Simulation summary

Q: What does GGA-PBEsol give for Ti2IrSi3 (space group P4/mmm)?
A: The lowest Γ-point phonon frequency excluding acoustic modes (imaginary reported as negative) is 82.82 cm-1.